First-principles data

formula, space group, case, theory, remark, result
perovskite NaTaO3, -, "(001) film at -3% biaxial strain, space group Pna21, pseudocubic axes a ≤ b", r²SCAN+rVV10, "not checked against measurements; the cell is polar, so this may be a frozen ferroelectric's response; the soft mode is very sensitive to the pseudopotentials", formal-charge ionic polarization 11.2 μC/cm2
α-quartz SiO2, P3221, "Al on Si's site, charge +1, spin 1, about C2 symmetry, nucleus: Si with 4 O at 1.60 to 1.63 Å, 3.87 Å from the atom with the most spin, mean of 2 alike", r²SCAN on HSE06 geometries, "HSE06, which gave the structure, may spread the hole too far", net unpaired spin inside the atomic Voronoi polyhedron -0.001 electrons
3C-SiC, F-43m, "Ta on Si's site, charge +1", r²SCAN + T-matrix, not checked against measurements; the defect's scattering is probably a little low; a weak resonance can come from the cell's size, frequency of resonant phonon scattering 3.9 THz
F_O defect in a-In-Ga-Zn-O with a cation ratio of In:Ga:Zn = 2:3:1, -, "at an O site with original In–O bond lengths of 2.05, 2.08 and 2.11 Å", DD-PBE0, a learned potential made the glass; not checked against measurements; one site in one model, "energy change on filling the oxygen vacancy from ½F2 (charge 0 before and +1 after, Fermi level at the conduction band edge, negative if favourable) -3.93 eV; energy change on filling the oxygen vacancy from ½F2 (charge +2 before and +1 after, Fermi level at the conduction band edge, negative if favourable) -4.84 eV"
"silicon oxycarbide (amorphous, 9 at% C, 0 at% H, model formula Si42C10O64)", -, "reaction Si-O + HF → Si-F + H-O of one molecule with one Si-O bond, for one representative 1.63 Å Si–O bond, attacked Si coordinated by 4 O, leaving O by 2 Si, Si–O–Si angle 134°", r²SCAN+rVV10, "barely checked against measurements; the glass is a bond-switching model; probably about 0.2 eV too low, to judge by coupled cluster on molecules; the attacked bond doesn't fully break", reaction barrier measured from the free molecule and the empty glass 0.69 eV; activation energy relative to the molecule's lowest-energy state next to the bond 1.14 eV
"Ir adatom on free-standing 1H-MoS2 monolayer with a MoS_6 vacancy, one Mo removed with all six nearest S", -, "adsorption site, 74-atom periodic sheet", r²SCAN+rVV10, -, "HOMO energy relative to the vacuum level on the atom's side -5.81 eV; absolute LUMO level on the vacuum scale, atom side -5.64 eV"
amorphous indium gallium zinc oxide with an atomic ratio of In:Ga:Zn = 2:2:1, -, "In atom (with a share of the trapped electrons; neighbours O at 2.17, 2.18, 2.20, 2.29 and 2.34 Å; nearest metal In at 2.83 Å; 4.95 Å from the defect) at interstitial H (charge -1; as a hydroxyl; nearest metals Ga at 2.4 Å, Zn at 2.4 Å, Ga at 2.6 Å, In at 2.8 Å and Zn at 2.9 Å)", r²SCAN ΔSCF, "not checked against measurements; a learned potential made the glass; it may ionize in a larger cell; metals trap two of the electrons, and in HSE06 such forms are almost never as stable as charge +1; without the cell's charged background, about 0.2 eV higher per unit of positive charge", In 3d BE shift vs. mean In BE of the defect-free film -0.17 eV
O interstitial in amorphous In-Ga-O (In:Ga = 1:2), -, "at the position where it settles into a peroxide moiety at charge 0, one O bridging Ga atoms at 1.90 and 2.05 Å, the other bridging Ga atoms at 1.97 and 2.01 Å", r2SCAN, "a learned potential made the glass; not checked against measurements, and a related check on crystals missed; a single hole may be bound too weakly; one site in one model; includes a lasting rearrangement of the glass", trap depth Ec − Et (0/1-) 0.90 eV; trap level Et − Ev (0/1-) 1.09 eV
SnF4(001), -, "ligand transfer F* + Al(CH3)3 → CH3* + AlF(CH3)2, which hands CH3 to a top Sn atom (originally bonded to 6 F), 1.65 nm² cell", rev-vdW-DF2//r²SCAN+rVV10, not checked against measurements, "energy of reaction between the separated reactants and the separated products -2.07 eV; energy of reaction from the isolated reactants to the adsorbed products, without desorption -2.97 eV; desorption energy of the product molecule 0.90 eV"
clean Cu(111), -, "RuO4 adsorbed on a full inhibitor layer of pyridine (bound by pyridine → C5H4N* + ½ H2; 4.7 per nm²), less one molecule per cell,, supercell area of 1.48 nm²", transition-state theory on rev-vdW-DF2//r²SCAN+rVV10, not checked against measurements; with estimated vibrations, Arrhenius desorption activation energy of the intact molecule at 250 °C 2.66 eV; log10 of the rate constant for non-dissociative desorption in s⁻¹ at 150 °C -14.7; log10 of the rate constant for non-dissociative desorption in s⁻¹ at 250 °C -8.6; log10 of the rate constant for non-dissociative desorption in s⁻¹ at 350 °C -4.5
N_O defect in a-In-Zn-O (In/Zn = 1/3), -, "n-type limit (EF at the CBM), ½N2 and ½O2 reservoirs, O site with pre-defect bonds Zn–O 1.93, 2.02, 2.03 Å and In–O 2.11 Å", HSE06 (relaxed in HSE06), "a learned potential made the glass; not checked against measurements, and a related check on crystals missed; one site in one model", E_f (q = +1) 5.01 eV; E_f (q = 0) 4.39 eV; E_f (q = -1) 3.63 eV
In-substituted wurtzite Al0.83Sc0.17N (2.08% cation-site substitution), -, "zero stress, single Al39Sc8InN48 SQS, lowest-energy unconstrained switching path found, 48 f.u. reversed", LDA, not checked against measurements, energy barrier for polarization reversal 80.2 meV per formula unit
"Hf0.5Zr0.5O2:Zn (Pca2₁, 3.12% cation-site substitution, 1.56% of O sites vacant for charge balance)", -, "zero stress, single Zr16Hf15ZnO63 SQS, homogeneous polarization switching via the tetragonal phase", PBEsol, not checked against measurements, "energy barrier for polarization reversal 44.4 meV per formula unit; ΔE(reversed − initial), same dopant site occupancy 9.2 meV per formula unit; spontaneous polarisation along c, taken as half the switched charge 50.1 μC/cm2"
non-crystalline InGaZnO4 formed by cooling at 270 kelvin per picosecond, -, "In atom (bonded to 6 O; 3.54 Å from the defect) at interstitial H (charge -1; as H on metal; nearest metals Ga at 1.7 Å, Zn at 1.8 Å, Zn at 2.6 Å, In at 3.0 Å and Ga at 3.1 Å)", r2SCAN, "such values missed their lab check, which had only other elements; a learned potential made the glass; usually not the lowest form at this charge", C_Q(¹¹⁵In) -230 MHz; asymmetry parameter of the nuclear quadrupole interaction 0.43
hydroxylated wurtzite ZnO(0001) with 5.6 bridging OH/nm², -, "reaction O-H* + Hf(NMe2)4 → O-Hf(NMe2)3* + HNMe2 (first ligand exchange), surface supercell of 1.08 nm²", transition-state theory on rev-vdW-DF2//r²SCAN+rVV10, r2SCAN+rVV10 missed its lab check on barriers; the polar slab has an unscreened field, "log10[k(100 °C)/s⁻¹], starting from the adsorbed state 11.4; log10[k(200 °C)/s⁻¹], starting from the adsorbed state 11.6; log10[k(300 °C)/s⁻¹], starting from the adsorbed state 11.8; log10[k(400 °C)/s⁻¹], starting from the adsorbed state 11.9"
O vacancy in amorphous Ga–Zn–O with a cation ratio Ga:Zn of 1:5, -, average over sites, HSE06, a learned potential made the glass; not checked against measurements, "lowest single-hop vacancy migration barrier, charge +2 0.78 eV"
PF3 adsorbed on Ru(0001) with a precoverage of 5.9 CO nm⁻², -, A = 1.02 nm², RPBE//rev-vdW-DF2, the same calculation in rev-vdW-DF2 missed its lab check on clean surfaces, adsorption energy ΔE_ads (exothermic negative) -0.86 eV; change in adsorption energy relative to the clean surface (positive = weaker binding) 0.35 eV
gas-phase reaction AgCl(N2) → AgCl + N2, -, -, a collision-limit estimate on ωB97M-V//PBE0-D3(BJ), not checked against measurements; at the collision or kT/h limit, log10 of an upper bound on the high-pressure rate constant in s⁻¹ at 400 °C 13.1
"loss of one Cl atom from adsorbed Mo(CH3)Cl2 to the Mo(110) surface, leaving Mo(CH3)Cl* and Cl*", -, -, r²SCAN+rVV10//rev-vdW-DF2, the same calculation in rev-vdW-DF2 missed its lab check, activation energy from the adsorbed reactant 0.14 eV
pristine (001) facet of C54-type TiSi2, -, "surface Ti atom (bonded to 7 Si, and to Cl and Al of the adsorbate; level with the adsorbate-free surface's top heavy atom) beside intact adsorbed AlCl3, adsorbate coverage of 0.64 per nm²", r²SCAN on r²SCAN+rVV10 geometries, "the thin slab distorts; the surface is metastable, as it has a lower form; at best metastable, as a reacted form is lower; a bond of the surface opens", "ground-state Bader charge of Ti 1.27 e; Bader atomic charge q(Ti) in the core-hole final state, hole charge counted 0.86 e"
gas-phase dissociative electron attachment e⁻ + Ge(CH2tBu)Cl3 → Ge(CH2tBu)Cl2 + Cl⁻, -, -, B2GP-PLYP-D3(BJ)//ωB97X-D3(BJ), not checked against measurements, thermodynamic threshold energy at 0 K 0.44 eV
gaseous Ta(CF3)F4, -, name: tetrafluoro(trifluoromethyl)tantalum, ωB97X-D3(BJ), -, Ta-C internuclear distance 2.198 Å; shortest distance from the central tantalum atom to a ligand fluorine atom 1.848 Å; maximum centre-to-ligand Ta–F distance 1.870 Å; minimum C-Ta-F angle 82 degrees; largest C–Ta–F bond angle 127 degrees; smallest F–Ta–F bond angle 92 degrees
shorted capacitor of monoclinic (P21/c) ZrO2 (001) between Ti-ended TiN(111) electrodes, -, "8 cation planes thick, clamped to the polar phase's lattice, twofold axis a along the polar phase's long axis, rock-salt TiN strained to fit the film, abrupt single-domain model", r²SCAN+rVV10, not checked against measurements, energy measured from that of the same MIM capacitor with a polar film 0 meV per formula unit; part of the energy relative to the polar capacitor that comes from the two interfaces and the field 0.29 J/m²
centrosymmetric orthorhombic (Pbcn) HfO2 with Al dopants on 12.5% and Nb dopants on 12.5% of the metal sites, -, "zero external stress, random alloy modelled by one Hf24Al4Nb4O64 SQS", r²SCAN+rVV10, not checked against measurements, smallest of the three pseudocubic lattice parameters 4.833 Å; second-longest pseudocubic lattice parameter 5.116 Å; largest pseudocubic lattice parameter 5.645 Å
a-In-Ga-O (cation ratio In:Ga = 1:1), -, "O atom (bonded to 1 In and 2 Ga; to 2 In and 1 Ga without the defect; 3.04 Å from the defect) at an O vacancy (charge +2; the missing O was bonded to 1 In and 2 Ga; nearest metals Ga at 1.9 Å, In at 2.5 Å, Ga at 2.7 Å, In at 3.4 Å and Ga at 3.5 Å)", r2SCAN, "not checked against measurements; a learned potential made the glass; includes a lasting rearrangement of the glass; without the cell's charged background, about 0.2 eV higher per unit of positive charge; with the core hole its sign may differ", "ΔEB(O 1s, initial state) with respect to the pristine-film O average 0.21 eV; ΔEB(O 1s, initial state) with respect to the same site in the defect-free cell 0.36 eV"
"Si(100)-2×1:H, with a single H on every dimer atom", -, "reaction Si-H* + Si3H8 → Si-SiH2(SiH3)* + SiH4, at a gas pressure of 10 Pa, in a 1.18 nm² simulation cell", transition-state theory on rev-vdW-DF2//r²SCAN+rVV10, this method missed its lab check on sticking probabilities; with estimated vibrations, "log10 of the net rate per site in s⁻¹ at 150 °C, for this reaction in the absence of competing ones -21.6; log10 of the net rate per site in s⁻¹ at 250 °C, for this reaction in the absence of competing ones -17.7; log10 of the net rate per site in s⁻¹ at 350 °C, for this reaction in the absence of competing ones -15.0; log10 of the net rate per site in s⁻¹ at 450 °C, for this reaction in the absence of competing ones -13.0"
the reaction SiF3CH3* → SiF2CH3* + F* on Si-terminated tetragonal WSi2(112), -, -, optB88-vdW//rev-vdW-DF2, the same calculation in rev-vdW-DF2 missed its lab check, activation energy from the adsorbed reactant 1.03 eV; transition-state energy referenced to the vapor-phase reactant 0.65 eV
amorphous indium gallium zinc oxide with an atomic ratio of In:Ga:Zn = 3:1:1, -, "O atom (of a hydroxyl; neighbours In at 2.12 Å (which has 5 O), In at 2.31 Å (6 O); H at 0.979 Å; 0.98 Å from the defect) at interstitial H (charge +1; as a hydroxyl; nearest metals In at 2.5 Å, Ga at 2.6 Å, In at 2.7 Å, In at 2.7 Å and In at 2.8 Å)", r2SCAN, such values missed their lab check; a learned potential made the glass, ¹⁷O quadrupole coupling constant (C_Q) -5.32 MHz; asymmetry parameter of the nuclear quadrupole interaction 0.47
amorphous In-Ga-Zn oxide (In:Ga:Zn = 1:1:4), -, "O atom (bonded to 4 Zn; 3.12 Å from the defect) at an O vacancy holding one H (charge -1; as H on metal; the missing O was bonded to 1 Ga and 3 Zn; nearest metals Ga at 1.7 Å, Zn at 2.0 Å, Zn at 2.5 Å, Zn at 2.6 Å and Zn at 3.3 Å)", LAK on r²SCAN geometries, "such values missed their lab check; a learned potential made the glass; it may ionize in a larger cell; metals trap two of the electrons, and in HSE06 such forms are almost never as stable as charge +1; includes a lasting rearrangement of the glass", ¹⁷O quadrupole coupling constant (C_Q) -2.63 MHz
gaseous InMe(nPr), -, name: methyl(propyl)indium, ωB97X-D3(BJ), -, Hirshfeld charge on In 0.34 e; net Hirshfeld charge on the Me ligand -0.20 e; Hirshfeld charge on the propyl ligand -0.15 e; net Hirshfeld spin population at the In site 0.70; sum of Hirshfeld atomic spin populations over the methyl ligand 0.13; Hirshfeld spin population on the propyl ligand 0.16
a proton bound to O at the 180° domain wall on (11-20) in R3c LiTaO3, -, "the Y wall, charge +1, defect at (0.25, 0.625, 0.875) of the non-polar parent's rhombohedral cell, one defect per 81 Å² of wall", HSE06 on r²SCAN+rVV10 geometries, "not checked against measurements; uncorrected for its images' field, which can attract the wall", absolute value of the defect energy difference between the two domains 0.004 eV
O vacancy in the vicinity of the a-SiO2/a-Al2O3 interface, -, "0.5 Å into the amorphous SiO2 from interface 1, total charge +1, reaction: H in the O vacancy → the vacancy + H on a nearby anion", HISS, "one path at one site in one model; more than one step, with one saddle converged; the products have a lower arrangement; not checked against measurements", reverse barrier 0.47 eV